First-principles data

According to transition-state theory on optB88-vdW//r2SCAN+rVV10 (no better than guessing on published processes), the initial uptake of bis(cyclopentadienyl)dihydridomolybdenum after the inhibitor (dimethylamino)trimethylsilane (100 Pa; a layer with a one-molecule gap in each cell wherever it stays) on bare Mo(110) versus amorphous Si3N4 with 4.3 NH2 and 4.3 NH per nm² (precursor at 10 Pa) (remark: r2SCAN+rVV10 missed its lab check on sticking probabilities; first steps on ideal surfaces, not a film's selectivity; one patch of a glass that a learned potential made; the slab has a lower form; this approach missed its lab check on selectivity; uptake on Mo(110) may be too high) has a log10 of the relative uptake rate on Mo(110) versus Si3N4 at 150 °C of 18.5, a log10 of the relative uptake rate on Mo(110) versus Si3N4 at 250 °C of 16.1 and a log10 of the relative uptake rate on Mo(110) versus Si3N4 at 350 °C of 14.3.